With scalar-relativistic ωB97M-V, we obtain for a two-atom system of uncharged Rb and Ru in free space (lowest electronic state found, relative to the separate atoms) (remark: not checked against measurements) a V(r = 0.3 Å) of 9926.3 eV, a V(r = 0.35 Å) of 6679.0 eV, a V(r = 0.4 Å) of 4737.2 eV, a V(r = 0.45 Å) of 3365.9 eV, a V(r = 0.5 Å) of 2402.9 eV and a V(r = 0.6 Å) of 1328.0 eV.

Calculations on an isolated pair of neutral Ca and Mo atoms (lowest electronic state found, relative to the separate atoms) with scalar-relativistic CCSD(T) (remark: not checked against measurements) yield a V(r = 1.4 Å) of 22.10 eV, a V(r = 1.5 Å) of 14.20 eV, a V(r = 1.6 Å) of 9.144 eV, a V(r = 2.4 Å) of 0.794 eV, a V(r = 2.6 Å) of 0.107 eV and a V(r = 2.8 Å) of -0.275 eV.

Calculations on a two-atom system of uncharged Pt and Au in free space (lowest electronic state found, relative to the separate atoms) with scalar-relativistic PBE0 (remark: not checked against measurements) yield a V(r = 0.45 Å) of 8058.7 eV, a V(r = 0.5 Å) of 5585.0 eV, a V(r = 0.6 Å) of 2886.0 eV, a V(r = 0.7 Å) of 1607.9 eV, a V(r = 0.8 Å) of 933.8 eV and a V(r = 0.9 Å) of 559.3 eV.

Calculations on a two-atom system of uncharged Se and Nb in free space (lowest electronic state found, relative to the separate atoms) with scalar-relativistic CCSD(T) (remark: not checked against measurements) yield a V(r = 1.6 Å) of 8.941 eV, a V(r = 1.8 Å) of -0.016 eV and a V(r = 2 Å) of -3.684 eV.

With scalar-relativistic MP2, we obtain for an isolated pair of neutral Co and Ta atoms (lowest electronic state found, relative to the separate atoms) (remark: not checked against measurements; lacks spin-orbit coupling, which matters here) a V(r = 1 Å) of 120.9 eV and a V(r = 1.1 Å) of 67.95 eV.

Calculations on a two-atom system of uncharged Li and Sb in free space (lowest electronic state found, relative to the separate atoms) with scalar-relativistic CCSD(T) (remark: not checked against measurements) yield a V(r = 0.35 Å) of 893.4 eV, a V(r = 0.4 Å) of 636.7 eV, a V(r = 0.45 Å) of 470.0 eV, a V(r = 0.5 Å) of 357.4 eV, a V(r = 0.6 Å) of 217.5 eV and a V(r = 0.7 Å) of 134.2 eV.

With scalar-relativistic PBE0, we obtain for a two-atom system of uncharged Sb and Te in free space (lowest electronic state found, relative to the separate atoms) (remark: not checked against measurements) a V(r = 0.35 Å) of 9636.3 eV, a V(r = 0.4 Å) of 6749.9 eV, a V(r = 0.45 Å) of 4895.5 eV, a V(r = 0.5 Å) of 3626.8 eV, a V(r = 0.6 Å) of 2050.6 eV and a V(r = 0.7 Å) of 1207.4 eV.

Calculations on an isolated pair of neutral P and Ta atoms (lowest electronic state found, relative to the separate atoms) with scalar-relativistic MP2 (remark: not checked against measurements; lacks spin-orbit coupling, which matters here; less sure, as one determinant describes the pair poorly) yield a V(r = 1.1 Å) of 75.70 eV and a V(r = 1.2 Å) of 47.94 eV.